Simulation summary

compound; symmetry; system; method; surface energy per unit area [J/m^2]
Cu4Al3(11-20) surface; R-3m, #166; 4.0 Å thick; MACE-MPA-0 (machine-learned potential); 1.15